Compound & Space group & Method & Result \\
\hline
Sc2FePdC & P4/mmm & DFT-r2SCAN & imaginary part of the interband dielectric function at 0.5 eV 37; imaginary part of the interband dielectric function at 0.75 eV 31; imaginary part of the interband dielectric function at 1 eV 30; imaginary part of the interband dielectric function at 1.25 eV 20; imaginary part of the interband dielectric function at 1.5 eV 15; imaginary part of the interband dielectric function at 2 eV 14 \\
RbAlP$_{2}$Se$_{7}$ & C2 & r2SCAN+rVV10 & average QTAIM atomic volume of Rb 29.8 Å³; average QTAIM atomic volume of Al 5.6 Å³; average QTAIM atomic volume of P 15.1 Å³; average QTAIM atomic volume of Se 34.0 Å³ \\
Zr$_{3}$Pd$_{4}$P$_{4}$ & Immm & DFT-r2SCAN & number of 4d electrons per zirconium atom in filled states 3.0; occupied Zr 4d band center relative to the Fermi level -3.04 eV; number of 4d electrons per palladium atom in filled states 9.1; occupied Pd 4d band center relative to the Fermi level -4.09 eV; number of 3p electrons per phosphorus atom in filled states 3.8; occupied P 3p band center relative to the Fermi level -4.60 eV \\
BiSb$_{3}$Te$_{3}$S$_{3}$ & Cm & r2SCAN+rVV10 shifted to the HSE06 gap & theoretical absorption threshold measured from the band-gap energy 0.53 eV; E$_{onset}$ (direct absorption, α = 10/μm) 1.50 eV; optical absorption coefficient for vertical transitions at a wavelength of 589 nm 51 per μm; ideal solar cell efficiency for a 0.5 μm thick absorber with direct absorption only 12.6 % \\